Crystal & Case & Theory & Remark & Result \\
\hline
homogeneous gas reaction in which Co(CO)3 oxidatively adds SiH2Cl2 to afford CoH(SiHCl2)(CO)3 & - & collision-limit rate theory on r2SCAN-D4//ωB97X-D3(BJ) & the same calculation in ωB97M-V missed its lab check on rates; no saddle was found, and the real rate may be far lower; may be far slower at low pressure; a second search found a slower path, over a saddle; the bond is only partly broken in the product & upper limit to log₁₀ k at 100 °C (high-pressure limit, k in cm³ molecule⁻¹ s⁻¹) -9.5; upper limit to log₁₀ k at 200 °C (high-pressure limit, k in cm³ molecule⁻¹ s⁻¹) -9.5; upper limit to log₁₀ k at 300 °C (high-pressure limit, k in cm³ molecule⁻¹ s⁻¹) -9.5; upper limit to log₁₀ k at 400 °C (high-pressure limit, k in cm³ molecule⁻¹ s⁻¹) -9.5 \\
homogeneous gas reaction in which AlCl3 and BH3 swap ligands to yield AlHCl2 and BH2Cl & - & collision-limit rate theory on ωB97M-V//ωB97X-D3(BJ) & not checked against measurements; no saddle was found, and the real rate may be far lower & upper limit to log₁₀ k at 100 °C (high-pressure limit, k in cm³ molecule⁻¹ s⁻¹) -14.6; upper limit to log₁₀ k at 200 °C (high-pressure limit, k in cm³ molecule⁻¹ s⁻¹) -13.3; upper limit to log₁₀ k at 300 °C (high-pressure limit, k in cm³ molecule⁻¹ s⁻¹) -12.3; upper limit to log₁₀ k at 400 °C (high-pressure limit, k in cm³ molecule⁻¹ s⁻¹) -11.7 \\
AlCl3 + H2O2 → Al(OOH)Cl2 + HCl (gas-phase protonolysis) & - & collision-limit rate theory on r2SCAN-D4//ωB97X-D3(BJ) & the same calculation in ωB97M-V missed its lab check on rates; no saddle was found, and the real rate may be far lower; a second search found a slower path, over a saddle & upper limit to log₁₀ k at 100 °C (high-pressure limit, k in cm³ molecule⁻¹ s⁻¹) -9.9; upper limit to log₁₀ k at 200 °C (high-pressure limit, k in cm³ molecule⁻¹ s⁻¹) -9.8; upper limit to log₁₀ k at 300 °C (high-pressure limit, k in cm³ molecule⁻¹ s⁻¹) -9.8; upper limit to log₁₀ k at 400 °C (high-pressure limit, k in cm³ molecule⁻¹ s⁻¹) -9.8 \\
homogeneous gas reaction in which Al(CH3)2Cl and Zn(C2H5)2 swap ligands to yield Al(C2H5)(CH3)Cl and Zn(C2H5)(CH3) & - & collision-limit rate theory on CCSD(T)//ωB97X-D3(BJ) & not checked against measurements; no saddle was found, and the real rate may be far lower & upper limit to log₁₀ k at 100 °C (high-pressure limit, k in cm³ molecule⁻¹ s⁻¹) -9.7; upper limit to log₁₀ k at 200 °C (high-pressure limit, k in cm³ molecule⁻¹ s⁻¹) -9.6; upper limit to log₁₀ k at 300 °C (high-pressure limit, k in cm³ molecule⁻¹ s⁻¹) -9.6; upper limit to log₁₀ k at 400 °C (high-pressure limit, k in cm³ molecule⁻¹ s⁻¹) -9.6 \\
the gas-phase ligand exchange AlF3 + SiH3N(CH3)2 → Al(N(CH3)2)F2 + SiH3F & - & collision-limit rate theory on PBE0-D3(BJ)//ωB97X-D3(BJ) & not checked against measurements; no saddle was found, and the real rate may be far lower; the pair may be trapped as a complex & upper limit to log₁₀ k at 100 °C (high-pressure limit, k in cm³ molecule⁻¹ s⁻¹) -10.1; upper limit to log₁₀ k at 200 °C (high-pressure limit, k in cm³ molecule⁻¹ s⁻¹) -10.1; upper limit to log₁₀ k at 300 °C (high-pressure limit, k in cm³ molecule⁻¹ s⁻¹) -10.0; upper limit to log₁₀ k at 400 °C (high-pressure limit, k in cm³ molecule⁻¹ s⁻¹) -10.0 \\
homogeneous gas reaction in which RuF5 and AlH(CH3)2 swap ligands to yield RuHF4 and Al(CH3)2F & - & collision theory for hard spheres 5 Å across & not checked against measurements; no saddle was found, and the real rate may be far lower; the pair may be trapped as a complex & upper limit to log₁₀ k at 100 °C (high-pressure limit, k in cm³ molecule⁻¹ s⁻¹) -9.5; upper limit to log₁₀ k at 200 °C (high-pressure limit, k in cm³ molecule⁻¹ s⁻¹) -9.4; upper limit to log₁₀ k at 300 °C (high-pressure limit, k in cm³ molecule⁻¹ s⁻¹) -9.4; upper limit to log₁₀ k at 400 °C (high-pressure limit, k in cm³ molecule⁻¹ s⁻¹) -9.4 \\
homogeneous gas reaction in which Ru(C6H6) oxidatively adds HCl to afford RuH(C6H6)Cl & - & collision theory for hard spheres 5 Å across & not checked against measurements; no saddle was found, and the real rate may be far lower; needs a change of spin, so may be far slower; may be far slower at low pressure & upper limit on log10 of the high-pressure limiting rate coefficient in cm³ molecule⁻¹ s⁻¹ for the triplet channel at 100 °C -9.4; upper limit on log10 of the high-pressure limiting rate coefficient in cm³ molecule⁻¹ s⁻¹ for the triplet channel at 200 °C -9.3; upper limit on log10 of the high-pressure limiting rate coefficient in cm³ molecule⁻¹ s⁻¹ for the triplet channel at 300 °C -9.3; upper limit on log10 of the high-pressure limiting rate coefficient in cm³ molecule⁻¹ s⁻¹ for the triplet channel at 400 °C -9.3 \\
homogeneous gas reaction in which Co(CO)3 oxidatively adds SiH4 to afford CoH(SiH3)(CO)3 & - & collision-limit rate theory on r2SCAN-D4//ωB97X-D3(BJ) & the same calculation in ωB97M-V missed its lab check on rates; no saddle was found, and the real rate may be far lower; one step's saddle wasn't found in DFT; may be far slower at low pressure; the bond is only partly broken in the product & upper limit to log₁₀ k at 100 °C (high-pressure limit, k in cm³ molecule⁻¹ s⁻¹) -9.4; upper limit to log₁₀ k at 200 °C (high-pressure limit, k in cm³ molecule⁻¹ s⁻¹) -9.3; upper limit to log₁₀ k at 300 °C (high-pressure limit, k in cm³ molecule⁻¹ s⁻¹) -9.3; upper limit to log₁₀ k at 400 °C (high-pressure limit, k in cm³ molecule⁻¹ s⁻¹) -9.2 \\
homogeneous gas reaction in which NbI5 and BH3 swap ligands to yield NbHI4 and BH2I & - & collision-limit rate theory on PBE0-D3(BJ)//ωB97X-D3(BJ) & not checked against measurements; no saddle was found, and the real rate may be far lower; one step's saddle wasn't found in DFT & upper limit to log₁₀ k at 100 °C (high-pressure limit, k in cm³ molecule⁻¹ s⁻¹) -9.5; upper limit to log₁₀ k at 200 °C (high-pressure limit, k in cm³ molecule⁻¹ s⁻¹) -9.4; upper limit to log₁₀ k at 300 °C (high-pressure limit, k in cm³ molecule⁻¹ s⁻¹) -9.3; upper limit to log₁₀ k at 400 °C (high-pressure limit, k in cm³ molecule⁻¹ s⁻¹) -9.2 \\
gas-phase reaction Al(CH3CH(CH3)O)(CH3)2 + Si(OCH3)(OSiH3)3 → Al(CH3O)(CH3)2 + Si(OSiH3)3(OCH(CH3)2) & second reactant: a molecular model of a methoxy group; surface modeled: silica & collision-limit rate theory on r2SCAN-D4//ωB97X-D3(BJ) & not checked against measurements; no saddle was found, and the real rate may be far lower; the pair has a much lower bound form, so the molecule may stay on the site instead & upper limit to log₁₀ k at 100 °C (high-pressure limit, k in cm³ molecule⁻¹ s⁻¹) -10.4; upper limit to log₁₀ k at 200 °C (high-pressure limit, k in cm³ molecule⁻¹ s⁻¹) -10.4; upper limit to log₁₀ k at 300 °C (high-pressure limit, k in cm³ molecule⁻¹ s⁻¹) -10.4; upper limit to log₁₀ k at 400 °C (high-pressure limit, k in cm³ molecule⁻¹ s⁻¹) -10.3 \\
AlF3 + N2H4 → Al(NH2NH)F2 + HF (gas-phase protonolysis) & - & collision-limit rate theory on ωB97M-V//ωB97X-D3(BJ) & this method missed its lab check on rates; no saddle was found, and the real rate may be far lower; the pair may be trapped as a complex & upper limit to log₁₀ k at 100 °C (high-pressure limit, k in cm³ molecule⁻¹ s⁻¹) -18.7; upper limit to log₁₀ k at 200 °C (high-pressure limit, k in cm³ molecule⁻¹ s⁻¹) -16.7; upper limit to log₁₀ k at 300 °C (high-pressure limit, k in cm³ molecule⁻¹ s⁻¹) -15.4; upper limit to log₁₀ k at 400 °C (high-pressure limit, k in cm³ molecule⁻¹ s⁻¹) -14.4 \\
Al(CH3)2Cl + HCOOH → Al(HCOO)(CH3)Cl + CH4 (gas-phase protonolysis) & - & collision theory for hard spheres 5 Å across & not checked against measurements; no saddle was found, and the real rate may be far lower & upper limit to log₁₀ k at 100 °C (high-pressure limit, k in cm³ molecule⁻¹ s⁻¹) -9.4; upper limit to log₁₀ k at 200 °C (high-pressure limit, k in cm³ molecule⁻¹ s⁻¹) -9.3; upper limit to log₁₀ k at 300 °C (high-pressure limit, k in cm³ molecule⁻¹ s⁻¹) -9.3; upper limit to log₁₀ k at 400 °C (high-pressure limit, k in cm³ molecule⁻¹ s⁻¹) -9.3 \\
gas-phase ligand exchange Cu(Me-amd) + SiH2Cl2 → CuCl + SiH2ClN(C(CH3)(NCH3))(CH3) & Me-amd: N,N'-dimethylacetamidinate & collision theory for hard spheres 5 Å across & not checked against measurements; no saddle was found, and the real rate may be far lower; the pair may be trapped as a complex & upper limit to log₁₀ k at 100 °C (high-pressure limit, k in cm³ molecule⁻¹ s⁻¹) -9.5; upper limit to log₁₀ k at 200 °C (high-pressure limit, k in cm³ molecule⁻¹ s⁻¹) -9.5; upper limit to log₁₀ k at 300 °C (high-pressure limit, k in cm³ molecule⁻¹ s⁻¹) -9.5; upper limit to log₁₀ k at 400 °C (high-pressure limit, k in cm³ molecule⁻¹ s⁻¹) -9.4 \\
the gas-phase ligand exchange MoO2Cl2 + BH3 → MoH(O)2Cl + BH2Cl & - & collision-limit rate theory on CCSD(T)//ωB97X-D3(BJ) & not checked against measurements; no saddle was found, and the real rate may be far lower; a second search found a slower path, over a saddle & upper limit to log₁₀ k at 100 °C (high-pressure limit, k in cm³ molecule⁻¹ s⁻¹) -12.6; upper limit to log₁₀ k at 200 °C (high-pressure limit, k in cm³ molecule⁻¹ s⁻¹) -11.6; upper limit to log₁₀ k at 300 °C (high-pressure limit, k in cm³ molecule⁻¹ s⁻¹) -11.0; upper limit to log₁₀ k at 400 °C (high-pressure limit, k in cm³ molecule⁻¹ s⁻¹) -10.5 \\
homogeneous gas reaction in which Ir(CH2CHCH2)(CO)3 and AlCl3 swap ligands to yield IrCl(CO)3 and Al(CH2CHCH2)Cl2 & - & collision-limit rate theory on PW6B95-D3(BJ)//ωB97X-D3(BJ) & not checked against measurements; no saddle was found, and the real rate may be far lower; one step's saddle wasn't found in DFT & upper limit to log₁₀ k at 100 °C (high-pressure limit, k in cm³ molecule⁻¹ s⁻¹) -17.6; upper limit to log₁₀ k at 200 °C (high-pressure limit, k in cm³ molecule⁻¹ s⁻¹) -15.5; upper limit to log₁₀ k at 300 °C (high-pressure limit, k in cm³ molecule⁻¹ s⁻¹) -14.1; upper limit to log₁₀ k at 400 °C (high-pressure limit, k in cm³ molecule⁻¹ s⁻¹) -13.2 \\
silyl-transfer reaction ScBr3 + SiH4 → Sc(SiH3)Br2 + HBr in the gas phase & - & collision-limit rate theory on CCSD(T)//ωB97X-D3(BJ) & not checked against measurements; no saddle was found, and the real rate may be far lower & upper limit to log₁₀ k at 100 °C (high-pressure limit, k in cm³ molecule⁻¹ s⁻¹) -39.7; upper limit to log₁₀ k at 200 °C (high-pressure limit, k in cm³ molecule⁻¹ s⁻¹) -33.0; upper limit to log₁₀ k at 300 °C (high-pressure limit, k in cm³ molecule⁻¹ s⁻¹) -28.6; upper limit to log₁₀ k at 400 °C (high-pressure limit, k in cm³ molecule⁻¹ s⁻¹) -25.5 \\